Computed values

formula  symmetry  theory  remark  result
trigonal Ba₃Ho₂WO₉  #164  HSE06  4f levels left out  calculated minimum vertical gap between the valence and conduction bands 3.94 eV; calculated Eg^SOC 3.78 eV; calculated smallest direct gap including spin–orbit coupling (SOC) 3.85 eV
monoclinic KBeVTe₃  #11  r2SCAN+rVV10  -  Te 5p orbital occupancy per atom 4.5; occupied Te 5p band centre relative to the VBM -2.66 eV
TbRu2P2  I4/mmm  r²SCAN  -  Tb 5d orbital occupancy per atom 2.2; occupied Tb 5d band center relative to the Fermi level -3.38 eV; Ru 4d orbital occupancy per atom 7.4; occupied Ru 4d band center relative to the Fermi level -3.28 eV; P 3p orbital occupancy per atom 3.4; occupied P 3p band center relative to the Fermi level -5.53 eV
BaAg(SeO3)2  C2/c  HSE06  -  calculated E_gap 2.2 eV
tetragonal TiIrPtZn  #119  r²SCAN  -  C_abs/V of a small sphere in water (400–700 nm) 9.4 μm²/μm³; C_abs/V of a small sphere in water (700–1350 nm) 3.9 μm²/μm³
monoclinic Ag₄Cl₃F₂  #15  r²SCAN  -  cell volume per atom 21 Å³ per atom
orthorhombic Mg₄Sn₃  #71  r²SCAN  -  mean Bader basin volume V_Bader of Mg 8.5 Å^3; mean Bader basin volume V_Bader of Sn 43.0 Å^3
tetragonal Ti₂RhCu  #123  r²SCAN  -  Ti 3d orbital occupancy per atom 2.9; occupied Ti 3d band center relative to the Fermi level -2.06 eV; Rh 4d orbital occupancy per atom 8.3; occupied Rh 4d band center relative to the Fermi level -3.44 eV; Cu 3d orbital occupancy per atom 9.6; occupied Cu 3d band center relative to the Fermi level -3.44 eV
tetragonal ScTiAu₄Ga₂  #123  r²SCAN  -  interband contribution to ε2 at 3 eV 11; interband contribution to ε2 at 5 eV 9.6
hexagonal SrPd₅  #191  r²SCAN  -  Pd 4d orbital occupancy per atom 9.4; occupied Pd 4d band center relative to the Fermi level -2.46 eV
tetragonal CaRh₂Zn₉  #141  r²SCAN  -  electric field gradient Vzz at Ca 0.17 ×10²¹ V/m²; electric field gradient asymmetry η at the calcium nucleus 0.00; Ca quadrupolar coupling constant CQ (absolute value) 0.168 MHz; maximum calcium nuclear quadrupole resonance (NQR) frequency 0.036 MHz; electric field gradient Vzz at Rh -4.46 ×10²¹ V/m²; electric field gradient asymmetry η at the rhodium nucleus 0.98
ZrCo4Ge6  I-42m  r²SCAN  -  electric field gradient Vzz at Zr 8.64 ×10²¹ V/m²; electric field gradient asymmetry η at the zirconium nucleus 0.00; Zr quadrupolar coupling constant CQ (absolute value) 36.8 MHz; maximum zirconium nuclear quadrupole resonance (NQR) frequency 11.0 MHz; electric field gradient Vzz at Co -2.82 ×10²¹ V/m²; electric field gradient asymmetry η at the cobalt nucleus 0.15
monoclinic Y₂RuGe  #11  r²SCAN  -  CIE 1976 lightness 77; color coordinate a* 1; CIELAB b* (+ yellow, − blue) 1; CIELAB chroma 2
rhombohedral Ca₄Y₃ScSe₈  #166  r²SCAN  -  first-neighbor distance r(Sc–Se) 2.83 Å; first-neighbor distance r(Y–Se) 2.88 Å; first-neighbor distance r(Ca–Se) 2.91 Å
orthorhombic Ba₃SrAg₄  #25  r²SCAN  -  second-order elastic constant C44 15.5 GPa; second-order elastic constant C55 12.4 GPa; second-order elastic constant C66 13.7 GPa
monoclinic HfTi₃N₂  #12  r²SCAN  -  partial DOS of Hf 5d states at EF per eV and Hf atom 0.28; partial DOS of Ti 3d states at EF per eV and Ti atom 1.10; partial DOS of N 2p states at EF per eV and N atom 0.082
inverse Heusler Fe₂CuAl  -  r²SCAN  -  450 nm reflectance 48 %; 550 nm reflectance 50 %; 633 nm reflectance 48 %; 650 nm reflectance 47 %
Mg3ZnSn2  Ibam  r²SCAN  -  real permittivity ε′ at 633 nm 37; optical dielectric constant (imaginary part, 633 nm) 40
orthorhombic Eu₂CdAs₂  #36  r2SCAN+rVV10  -  spectral position of the reflectivity minimum 740 nm; reflectance at the dip minimum 28 %
monoclinic CsAgScCl₅  #15  r2SCAN+rVV10  -  mean Bader basin volume V_Bader of Cs 36.6 Å^3; mean Bader basin volume V_Bader of Ag 24.7 Å^3; mean Bader basin volume V_Bader of Sc 9.7 Å^3; mean Bader basin volume V_Bader of Cl 31.6 Å^3
C18H10Cl2N2O2  P-1  r2SCAN+rVV10  -  second-order elastic constant C24 -3.8 GPa; second-order elastic constant C25 -0.2 GPa; second-order elastic constant C26 20.0 GPa; second-order elastic constant C34 -1.8 GPa; second-order elastic constant C35 10.3 GPa; second-order elastic constant C36 -3.3 GPa
Cu2InGaS4  I-42m  r²SCAN  -  electron effective mass m* 0.15 m0
tetragonal Ca₂Ni₄ZnSn₃  #115  r²SCAN  -  Ni 3d orbital occupancy per atom 9.0; occupied Ni 3d band center relative to the Fermi level -1.70 eV; Zn 3d orbital occupancy per atom 10; occupied Zn 3d band center relative to the Fermi level -7.28 eV; Sn 5s orbital occupancy per atom 1.6; occupied Sn 5s band center relative to the Fermi level -7.81 eV
orthorhombic Sc₅Ir₆Zn  #71  r²SCAN  -  Sc 3d orbital occupancy per atom 1.9; occupied Sc 3d band center relative to the Fermi level -2.79 eV; Ir 5d orbital occupancy per atom 8.1; occupied Ir 5d band center relative to the Fermi level -2.76 eV; Zn 3d orbital occupancy per atom 10; occupied Zn 3d band center relative to the Fermi level -6.90 eV
tetragonal Zr₃Pd₄Bi₂Sb₂  #121  r2SCAN shifted to the HSE06 gap  -  long-wavelength index of refraction 4.23; electronic dielectric constant 17.9; n(589 nm) 5.49; birefringence Δn at long wavelengths 0.119; double refraction for 589 nm light 0.365; direct optical absorption onset E_onset at 1 μm⁻¹ 1.34 eV
monoclinic Rb₃YNp₂S₆  #12  r2SCAN+rVV10  -  cell volume per atom 28 Å³ per atom
MgTa3B8  P6/mmm  r²SCAN  -  electric field gradient Vzz at Mg 0.42 ×10²¹ V/m²; electric field gradient asymmetry η at the magnesium nucleus 0.00; Mg quadrupolar coupling constant CQ (absolute value) 2.02 MHz; maximum magnesium nuclear quadrupole resonance (NQR) frequency 0.605 MHz
HoPdAl  Pnma  r²SCAN  -  second-order elastic constant C44 64.9 GPa; second-order elastic constant C55 22.0 GPa; second-order elastic constant C66 32.7 GPa
rhombohedral Mg₂In₃CrS₈  #166  r²SCAN  -  net spin moment 0.0 μB per atom
tetragonal Ba₃Gd₂O₇  #139  r²SCAN  -  C_abs/V of a small sphere in water (400–700 nm) 16 μm²/μm³; C_abs/V of a small sphere in water (700–1350 nm) 27 μm²/μm³
triclinic tetravanadium heptoxide  #2  r2SCAN+U  -  V 3d orbital occupancy per atom 3.0; occupied V 3d band centre relative to the VBM -3.36 eV; O 2p orbital occupancy per atom 4.9; occupied O 2p band centre relative to the VBM -4.69 eV
hexagonal Sc₅Sn₃P  #193  r²SCAN  -  electric field gradient Vzz at Sn 13.3 ×10²¹ V/m²; electric field gradient asymmetry η at the tin nucleus 0.49; electric field gradient Vzz at P 1.28 ×10²¹ V/m²; electric field gradient asymmetry η at the phosphorus nucleus 0.00